Simulation summary

At the PBEsol+SOC level, cubic InNbCu₄ [F4̄3m] (remark: doubtful: a missing or small moment may come from starting with too little spin, or none) shows a DOS near E_F (about ±0.2 eV) of 1.202 states/eV per atom and a max. atomic spin moment m_s of 0.002 Bohr magnetons. According to PET-MAD-S 1.6+D3(BJ) (machine-learned potential), tetragonal Li₆SbAs [P4/mmm] (1/1 superlattice) has a bulk modulus B of 39 GPa. At the DFT-PBEsol level, Li2PdO3 [C2/m] shows a formation energy per atom of -1.37 eV/atom. At the Stillinger-Weber (force field) level, orthorhombic HgZn₄Se₄Te [Imm2] shows a bulk modulus B of 67 GPa.